Calculations on rhombohedral NaCdCl3 (R-3) with r2SCAN+rVV10 yield an electron mass (in the ab plane) of 0.43 m_e and an electron mass (along c) of 0.44 m_e.
Calculations on rhombohedral ordered YSb0.2P0.8 (R-3m) with DFT (r2SCAN) yield a formation energy of -1.8 eV/atom.
With DFT (r2SCAN), we obtain for monoclinic La3Au2O (C2/c) an interband ε2 (0.5 eV) of 72, an interband ε2 (0.75 eV) of 45, an interband ε2 (1 eV) of 31, an interband ε2 (1.25 eV) of 21, an interband ε2 (1.5 eV) of 15 and an interband ε2 (2 eV) of 9.3.
Calculations on cubic TiVPtZn (F-43m) with DFT (r2SCAN) yield a sunlight absorbed by an opaque piece of 44 %, a daylight through a 10 nm film of 11 % and a mean interband ε2 from 800 to 2500 nm of 8.0.
Calculations on CaEuSe2 (R-3m) with hybrid DFT (HSE06) yield a calculated band gap of 1.2 eV.
With DFT (r2SCAN), we obtain for rhombohedral Co2PdSn4 (R-3m) a shear modulus of 50.0 GPa, a Young's modulus of 130 GPa, a Poisson ratio of 0.30, a density of 8.82 g/cm³, a hydrostatic bulk modulus of 106 GPa and a universal anisotropy index of 0.61.
Calculations on monoclinic Am2O2(SO4) (C2/c) with hybrid DFT (HSE06) yield a calculated band gap of 2.5 eV.
With r2SCAN+rVV10, we obtain for rhombohedral K3Bi3NpSe8 (R-3m) a distance to the next valence band of its spin of 0.17 eV.